Simulation summary

clean Si(001)-2x1, reaction AsH3(g) → AsH2* + H* (dissociative adsorption) at neighbouring atoms of two dimers in one row (bare Si and bare Si), slab model with a 2.36 nm² lateral cell | rev-vdW-DF2//r2SCAN+rVV10 (remark: not checked against measurements) | binding energy before reaction (negative if bound) -0.85 eV
hydroxylated α-cristobalite SiO2(101) with 4.9 single silanols per nm², reaction O-SiH(NMe2)2* + H2O2 → O-Si(NMe2)2(OH)* + H2O (oxidant's insertion; following O-H* + SiH(NMe2)3 → O-SiH(NMe2)2* + HNMe2; the grafted Si is bonded to one O of the surface), slab model with a 1.63 nm² lateral cell | rev-vdW-DF2//r2SCAN+rVV10 (remark: not checked against measurements) | binding energy before reaction (negative if bound) -0.65 eV | reaction energy from separated reactants to separated products -4.37 eV | reaction energy ΔE, separated reactants → separated products, at the most favorable site found -4.45 eV | reaction energy ΔE, separated reactants → adsorbed products (before desorption) -5.03 eV | desorption energy of the volatile product 0.66 eV
H-passivated Si(001)-(2×1), reaction SiCl4(g) + H* → SiCl3* + HCl(g) (exchange with a surface group; the two bonds swap partners) at a surface Ge atom next to Si, slab model with a 2.36 nm² lateral cell | RPBE//r2SCAN+rVV10 (remark: not checked against measurements) | binding energy before reaction (negative if bound) 0.25 eV | reaction energy from separated reactants to separated products 0.73 eV